[DFT (LDA)] SnSSe (Cm), sheet, 1 layer: electron affinity (EA) = 5.54 eV
[DFT-PBEsol] M'-type YTaO4(010) surface, 5.4 Å slab: electron affinity (EA) = 3.01 eV
[DFT-PBE] wurtzite InSb(11-20) surface, 9.4 Å slab: electron affinity (EA) = 3.84 eV [lab value: InSb (zincblende, F-43m): electron affinity 4.72 eV (300 K)]
[DFT-r2SCAN] GeSb2Te4 (#160), 2D form, 1-layer slab (remark: doubtful): electron affinity (EA) = 4.13 eV